Task: estimate the r2SCAN meta-GGA result for orthorhombic Ag7In in #69.
Answer: computed band gap 0.00 eV

Task: estimate the DFT (PBEsol) result for monoclinic Te2SeSO8 in #8 (uniaxially strained by +1% along [010], zero transverse strain).
Answer: computed band gap 2.61 eV

Q: What does HSE06 hybrid DFT give for monoclinic CuHg2GaSe3S in #8 (Cm-type order, 50% pairs of dissimilar atoms)?
A: The computed band gap is 0.50 eV.

Q: What does r2SCAN-L give for tetragonal Au2CuIn in #123?
A: The computed band gap is 0.00 eV.

Q: What does HISS give for Mn2Cr3GaS8 in R-3m (remark: not the ground state; doubtful)?
A: The computed band gap is 1.71 eV.

Task: estimate the DFT (PBEsol) result for orthorhombic Fe3GaN in #63 ((001) plane strained biaxially by +0.5%).
Answer: computed band gap 0.00 eV

Task: estimate the DFT-LDA result for cubic Hf3Pb in #223.
Answer: computed band gap 0.00 eV

Task: estimate the r2SCAN+rVV10 result for hexagonal Sr3Pd in #182.
Answer: computed band gap 0.00 eV

Task: estimate the HSE06 hybrid DFT result for trigonal Zn2Cd6S7Se in #156.
Answer: computed band gap 1.74 eV

Task: estimate the DFT-LDA result for Ca2BiI in R-3m.
Answer: computed band gap 0.75 eV

Task: estimate the HSE06 hybrid DFT result for rhombohedral caesium hexafluorobromate in #166 (uniaxially strained by -1.5% along [0001]).
Answer: computed band gap 5.24 eV

Task: estimate the rev-vdW-DF2 result for trigonal chromium sulfide chloride in #156 (pressurized to 4 GPa).
Answer: computed band gap 0.84 eV

Task: estimate the HSE06 hybrid DFT result for tetragonal Mn5Fe2Co7 in #123 (remark: doubtful: the cell isn't fully relaxed).
Answer: computed band gap 0.00 eV

Task: estimate the evGW0@r2SCAN result for monoclinic Sn3SiS4Se4 in #10 (at the lattice parameters of Sn3GeS4Se4).
Answer: computed band gap 1.63 eV

Task: estimate the HSE06 hybrid DFT result for monoclinic Zr3Pd2Ni2Bi2As2 in #6.
Answer: computed band gap 0.00 eV

Q: What does r2SCAN meta-GGA give for orthorhombic RuNi3Ge2Si2 in #38 (uniaxially strained by +2% along [010], zero transverse strain)?
A: The computed band gap is 0.00 eV.